| crystal | symmetry | system | method | remark | result |
|---|---|---|---|---|---|
| In<sub>4</sub>Al<sub>3</sub>P<sub>4</sub>As<sub>3</sub> | P1, #1 | neutral Vac<sub>As</sub> defect (next to 3 Al and 1 In), 28-atom supercell, referenced to the pure elements | PET-OMat-S (machine-learned potential) | - | defect formation energy 3.27 eV |
| In<sub>4</sub>Al<sub>4</sub>P<sub>3</sub>As<sub>5</sub> | Cm, #8 | neutral As<sub>P</sub> defect (next to 3 Al and 1 In), calculated in a cell of 32 atoms | HSE06 hybrid DFT | - | average outward displacement of the defect's nearest neighbors 0.060 angstrom; largest displacement of a host atom 0.067 angstrom |
| PdPS | Pbcn | sheet, 1 layer | rVV10 | - | ionisation energy 5.92 eV |
| NaIrS<sub>2</sub> (11-20) | P-3m1, #164 | slab thickness = 9.1 Å | DFT-LDA | - | EA 4.56 eV |
| MgLaAg<sub>2</sub> (10-10) | P6<sub>3</sub>/mmc, #194 | slab thickness = 4.2 Å | DFT (PBEsol) | - | surface energy γ 1.21 J m⁻² |
| ZrTi2TaN4 | P2/m | C substituting for N (next to 2 Ta, 3 Ti and 1 Zr), 1 in 16 | r2SCAN meta-GGA | - | DOS within ~0.4 eV of E<sub>F</sub> 0.377 states/eV per atom |
| BaPtZn | P-6m2, #187 | - | MACE-MPA-0 (machine-learned potential) | without LO-TO splitting | highest optical phonon frequency at Γ 158 1/cm |
| In<sub>3</sub>SeF<sub>7</sub> | P3m1, #156 | ultrathin sheet, layer number N = 1 | PET-MAD-S 1.6+D3(BJ) (machine-learned potential) | - | ΔH<sub>f</sub> -2.36 eV per atom |